A Zr atom (bonded to 7 O at 2.08 to 2.34 Å; 2.6 Å from the defect's centre; 2.9 Å into the monoclinic ZrO2(010) from the electrode's outer plane) at interstitial H (2.0 Å into the monoclinic ZrO2(010) from the electrode's outer plane) in a stack of (010)-oriented monoclinic ZrO₂ between two (001)-oriented TiN electrodes with O added at an areal density of 5.5 nm⁻² was studied in PBEsol ΔSCF on r2SCAN geometries (remark: atoms' shifts narrowly missed their lab check; one small model of the interface; a final state screened by an electron from the metal, up to 1 eV under the poorly screened one; the oxide's binding energies are probably too high), where its Fermi-referenced Zr 3d binding energy of the solid minus the vacuum-referenced value for ZrF₄ gas equals -9.11 eV.
gaseous RhF2⁺ (triplet, cation of: rhodium difluoride) was studied in B2GP-PLYP-D3(BJ)//ωB97X-D3(BJ), where its electronic energy difference E(quintet) − E(triplet) equals 0.40 eV.
Mnᵢ migration in TaC (space group Fm-3m, No. 225) was studied in RPBE on r2SCAN geometries (remark: not checked against measurements), where its migration barrier in all three dimensions equals 1.63 eV and its dissolution energy of Mn at the rate-limiting saddle point (reference: bulk manganese) equals 7.49 eV.
Within ωB97X-D3(BJ), the gas-phase abstraction Si(CH3)3(N(CH3)2) + OH → Si(CH2)(CH3)2(N(CH3)2) + H2O is found to have an entropy change of the reaction at 298 K and 1 bar of 12.7 J/(mol K) and a ΔZPE_rxn of -2.2 kJ mol⁻¹.
Within rev-vdW-DF2, the step in which adsorbed Al(C₂H₅)₂ and adsorbed TaI₅ react to give adsorbed Al(C₂H₅)₂I and adsorbed TaI₄ on Al-terminated Al₃Ta(110) (remark: this method missed its lab check; a lower minimum lies just before the saddle; further bonds break past the saddle; the top lies below the separated reactants or products) is found to have an activation energy relative to the separately adsorbed reactants of -0.23 eV.
A niobium dopant on a nickel site (NbNi) in fluorite-type NiSi₂ was studied in PBEsol (remark: not checked against measurements), where its relaxation volume ΔV_rel equals 13.2 Å^3, its solute local moment equals 0.0 μ_B, its defect-induced magnetic moment change ΔM equals 0.0 μ_B, its biaxial strain coefficient of the formation energy, (001) plane, tensile strain positive equals -76 meV/% and its slope of defect formation energy vs. axial tensile strain, uniaxial stress in the [100] direction equals -22 meV/%.
Within ωB97X-D3(BJ), gaseous GeHEt2 (name: diethylhydridogermanium) is found to have a Ge–H interatomic distance (central atom to ligand) of 1.556 angstrom, a Ge–C interatomic distance (central atom to ligand) of 1.969 angstrom, a C–Ge–C interatomic angle of 110 deg, a smallest angle between Ge–C and Ge–H bonds at the same Ge atom of 109 deg and a largest C–Ge–H bond angle of 110 deg.
Within RPBE//r2SCAN+rVV10, the etch step (*O)3SiF + H2O(g) + H2O(g) → (*O)2SiF(OH) + *OH + H2O(g) (H2O breaking the Si-O back bond, with a second H2O as the proton's relay) on α-cristobalite SiO2(101) with 4.9 single silanols per nm² (1.63 nm² cell) (remark: not checked against measurements; a better way to the gas may need less) is found to have a desorption energy of the gas-phase product of 0.12 eV.